First-principles data

fcc elemental rhodium, 3 GPa
functional: PBEsol
electronic DOS in a window of about ±0.2 eV centered on the Fermi energy: 1.249 states/eV per atom
⟨vF⟩: 6.285 10⁵ m/s

Fe2P-type Pt2Ge (P-62m)
functional: revPBE
electronic DOS in a window of about ±0.2 eV centered on the Fermi energy: 0.222 states/eV per atom

Co2PtPdSi2 (P-4m2, tetragonal), +4.5% [001] uniaxial strain, lateral dimensions fixed
functional: WC
electronic DOS in a window of about ±0.2 eV centered on the Fermi energy: 0.566 states/eV per atom

MnPTe3, two-dimensional (2D) nanosheet
functional: PBEsol
electronic DOS in a window of about ±0.2 eV centered on the Fermi energy: 0.729 states/eV per atom
spin polarization near EF: -43.95 %
largest atomic spin magnetic moment: 1.703 μB